D03 Fe3Si, As on the Fe site (next to 4 Fe and 4 Si), 1 in 24 / HSE06 / average DOS within approximately ±0.4 eV of the Fermi level: 0.278 states/eV per atom / spin polarization P close to the Fermi level: -19.50 % / total magnetic moment per cell: 59.37 μ_B / maximum local spin moment: 3.083 μ_B
IrCoZn (I4mm), Fe substituting for Co, 1 in 9 / r2SCAN / average DOS within approximately ±0.4 eV of the Fermi level: 0.690 states/eV per atom / spin polarization P close to the Fermi level: -14.06 % / total magnetic moment per cell: 21.18 μ_B / maximum local spin moment: 2.820 μ_B
Ag6SnSb (P4/mmm), In substituting for Sn, 1 in 4 / r2SCAN / average DOS within approximately ±0.4 eV of the Fermi level: 0.279 states/eV per atom
MgNiSi (I4/mmm), neutral vacancy on the Si sublattice, 30-atom cell / HSE06 / average DOS within approximately ±0.4 eV of the Fermi level: 0.326 states/eV per atom
TiCoAl (P6_3/mmc), Zn on the Al site (site 1 of 2), 1 in 12 / r2SCAN (remark: doubtful: the average over energy may be far from the value at the Fermi level itself, and can even change the other way) / average DOS within approximately ±0.4 eV of the Fermi level: 0.369 states/eV per atom
TaW2MoSe8 (Cm), neutral vacancy on the W sublattice (site 1 of 2), 24-atom cell / r2SCAN+D3(BJ)-ATM (remark: doubtful: the average over energy may be far from the value at the Fermi level itself, and can even change the other way) / average DOS within approximately ±0.4 eV of the Fermi level: 0.365 states/eV per atom
Si5CGe4 (P1) / r2SCAN / average DOS within approximately ±0.4 eV of the Fermi level: 0.044 states/eV per atom
YNiIn2 (Cmcm) / SOGGA / average DOS within approximately ±0.4 eV of the Fermi level: 0.479 states/eV per atom
Mg14YSn (P-6m2), neutral vacancy on the Mg sublattice (next to 12 Mg), 32-atom cell / PBEsol / average DOS within approximately ±0.4 eV of the Fermi level: 0.548 states/eV per atom
IrPtGe (F-43m) / r2SCAN / average DOS within approximately ±0.4 eV of the Fermi level: 0.324 states/eV per atom
Zr3TaCr8 (Cm), Mo substituting for Zr (next to 12 Cr, 3 Ta and 1 Zr), 1 in 9 / r2SCAN / average DOS within approximately ±0.4 eV of the Fermi level: 0.700 states/eV per atom
LaNi6Si4 (P-6m2) / HSE12s / average DOS within approximately ±0.4 eV of the Fermi level: 0.436 states/eV per atom
MnSn2 (I4/mcm), Ir on the Sn site, 1 in 16 / PBEsol / average DOS within approximately ±0.4 eV of the Fermi level: 0.671 states/eV per atom / spin polarization P close to the Fermi level: -24.79 % / total magnetic moment per cell: 17.8 μ_B / maximum local spin moment: 2.387 μ_B
HfTa2Nb3N6 (P-6m2), C on the N site (next to 6 Nb), 1 in 24 / BEEF-vdW / average DOS within approximately ±0.4 eV of the Fermi level: 0.261 states/eV per atom
TiNb5C2N4 (P1) / HSE06 / average DOS within approximately ±0.4 eV of the Fermi level: 0.297 states/eV per atom
PtPd2In (P4/mmm) / LDA (VWN) / average DOS within approximately ±0.4 eV of the Fermi level: 0.786 states/eV per atom